Calculated properties

With PET-OMAD-S (machine-learned potential), we obtain for Al$_3$GaP$_2$Sb$_2$ [Pm] a polycrystalline longitudinal sound velocity of 5.185 km/s, a S-wave velocity of the polycrystalline material of 2.858 km/s and a Debye temperature from elastic wave velocities of 327.6 K.

With PET-OMAD-S (machine-learned potential), we obtain for Ga$_8$Al$_4$AsPSb$_{10}$ [Cm] a polycrystalline longitudinal sound velocity of 4.221 km/s, a S-wave velocity of the polycrystalline material of 2.364 km/s and a Debye temperature from elastic wave velocities of 259.6 K.

With DFT (PBEsol), we obtain for Ti$_5$TaCo$_6$ [Cmmm] a polycrystalline longitudinal sound velocity of 5.499 km/s, a S-wave velocity of the polycrystalline material of 2.434 km/s and a Debye temperature from elastic wave velocities of 348.4 K.

Calculations on CoAl$_{12}$ [Im$\bar{3}$] with EAM (force field) yield a polycrystalline longitudinal sound velocity of 5.675 km/s, a S-wave velocity of the polycrystalline material of 2.727 km/s and a Debye temperature from elastic wave velocities of 358.7 K.

With SevenNet-0+D3(BJ) (machine-learned potential), we obtain for Ga$_4$AlBAs$_4$Sb$_2$ [Cm] a polycrystalline longitudinal sound velocity of 4.318 km/s, a S-wave velocity of the polycrystalline material of 2.098 km/s and a Debye temperature from elastic wave velocities of 248.6 K.

With DFT (PBEsol), we obtain for Y4SeS3Te2 [C2] a polycrystalline longitudinal sound velocity of 4.210 km/s, a S-wave velocity of the polycrystalline material of 2.289 km/s and a Debye temperature from elastic wave velocities of 245.8 K.

With DFT (PBEsol), we obtain for Ca$_2$MgHg$_3$O$_6$ [C2/m] a polycrystalline longitudinal sound velocity of 3.961 km/s, a S-wave velocity of the polycrystalline material of 1.744 km/s and a Debye temperature from elastic wave velocities of 234.2 K.

With DFT (PBEsol), we obtain for HfNi5RuZn [Amm2] a polycrystalline longitudinal sound velocity of 5.106 km/s, a S-wave velocity of the polycrystalline material of 2.323 km/s and a Debye temperature from elastic wave velocities of 338.4 K.